{"compound": "D022 VPd3", "space_group": "I4/mmm, #139", "method": "mBEEF", "net magnetization [Bohr magnetons per atom]": 0.39}
{"compound": "triclinic C12H4Sb2Se2", "space_group": "P-1, #2", "method": "DFT-LDA", "near-Fermi-level density of states (DOS, window half-width ≈ 0.4 eV) [states/eV per atom]": 0.116}
{"compound": "tetragonal UCuP2", "space_group": "I4/mmm, #139", "system": "biaxially strained by +1.5% in the (001) plane", "method": "GGA-PBEsol", "perpendicular strain ε⊥ along the (001) normal [%]": -1.982}
{"compound": "hexagonal CsAs4N3O6", "space_group": "P6/mmm, #191", "method": "r²SCAN", "effective mass of electrons [m_0]": 0.43}
{"compound": "cubic VCo2Pb", "space_group": "Fm-3m, #225", "method": "PET-OMat-S (machine-learned potential)", "remark": "without LO-TO splitting", "top zone-centre optical mode [cm-1]": 185}
{"compound": "cubic Au7Pb", "space_group": "Fm-3m, #225", "method": "PET-OMat-S (machine-learned potential)", "bulk elastic modulus [GPa]": 105}
{"compound": "tetragonal Sr2Zn4GeSi3", "space_group": "P-4m2, #115", "method": "PET-MAD-S 1.6 (machine-learned potential)", "bulk elastic modulus [GPa]": 64}
{"compound": "tetragonal La2Ir3RhGe4", "space_group": "P-4m2, #115", "method": "PET-OMat-S (machine-learned potential)", "minimum optical phonon frequency ω_min at the Γ point (imaginary modes negative) [cm-1]": 58.65}